Computed values

crystal	system	theory	remark	result
Ti₅Si₃/AlSb(110) stack	-	r²SCAN with HSE06 band edges	this method failed a lab check: a barrier's change between two contacts on one III–V crystal; this method failed a lab check: a barrier's change between two nitrides or other such compounds on Si or Ge	Schottky barrier Φn 0.87 eV; Schottky barrier Φp 0.71 eV
Ge in place of Si at the interface of C54-TiSi2(010) on Si(001)	1.35×10¹⁴ per cm²	HSE	the contact is strongly strained; an idealized interface; the same calculation in r2SCAN failed its lab check	energy difference ΔE for Si-site substitution in bulk-like Si, measured from the main interface site 0.12 eV; energy at the substitutional site in the third Si atomic layer relative to the main interface site 0.10 eV; energy for Si-site substitution in the second atomic layer of Si with respect to the main interfacial site 0.00 eV; energy difference between X_Si in bulk TiSi₂ (C54) and the impurity at the main interface site (bulk minus interface) 0.28 eV
Pm-3m LaAlO3(100) on Fm-3m SrTe(100)	-	r²SCAN+rVV10 with HSE06 band edges	-	VBO (film − the substrate) -2.25 eV; CBO (film − the substrate) 0.42 eV
Hf₃Si₂/Si(111) stack, with interfacial Au	-	r²SCAN with HSE06 band edges	this method failed its lab check	Schottky barrier Φn 0.44 eV; Schottky barrier Φp 0.68 eV